CrRu$_3$ (space group #25) | RPA@r2SCAN | formation energy: 0.00 eV/atom
KScBi2O6 (space group R3), R3 order with 38% unlike pairs | GGA-PBEsol | energy relative to the R3 order with 100% unlike pairs: -5.467 meV/atom
Hg3Zn3Se4Te2 (space group Cm), -1.6% biaxial strain in the (100) plane | Stillinger-Weber (force field) | energy relative to the unstrained cell: 3.849 meV/atom | mean in-plane stress, positive in tension: -1.441 GPa
C$_{10}$H$_{12}$As$_2$O$_4$ (space group #2) | rVV10 | shear modulus (Hill average): 4.83 GPa | Young's modulus (Hill average): 12.94 GPa | Poisson's ratio (Hill average): 0.339
LaMn$_2$GeSi (space group #107), under biaxial strain of +1.5% in the (001) plane | PBEsol+SOC | density of states within about 0.2 eV of the Fermi level: 0.633 states/eV per atom | largest spin moment on one atom: 1.907 μB | largest orbital moment on one atom, in size: 0.029 μB
BeZn$_2$SeTe$_2$ (space group #156) | r²SCAN | lowest optical phonon at the zone centre (negative if imaginary): 43.94 cm⁻¹
SrLaPt$_2$P$_2$ (space group #164), under biaxial strain of +2% in the (0001) plane | rev-vdW-DF2 | density of states within about 0.2 eV of the Fermi level: 0.246 states/eV per atom
InGa$_6$N$_4$As$_3$ (space group #160), under biaxial strain of -0.5% in the (0001) plane | optPBE-vdW | calculated band gap: 0.00 eV
Zr$_3$PtS$_8$ (space group #164) | vdW-DF2 | electron effective mass: 0.77 m_e
FePtAuCu (space group #119) | MACE-MPA-0 (machine-learned potential) | volume: 14.5 Å³/atom
K2TeCl4Br2 (space group I4/mmm) | PET-OMAD-S (machine-learned potential) | lowest optical phonon at the zone centre (negative if imaginary): -51.57 cm⁻¹
tetragonal CaTiO3 (space group I4/mcm) | HSE | lattice constant a: 5.357 Å | lattice constant c: 7.747 Å | density: 4.062 g/cm³ | mean distance to the nearest neighbour: 2.037 Å | shortest distance from Ca to its first shell of neighbours: 2.430 Å | longest distance from Ca to its first shell of neighbours: 2.678 Å [experimental value: a = 5.498, c = 7.783 Å (tetragonal I4/mcm, high-temperature phase, above 1498 K transition); CaTiO3 (orthorhombic phase II, Pnma): density 4.1 g/cm³ (298 K)]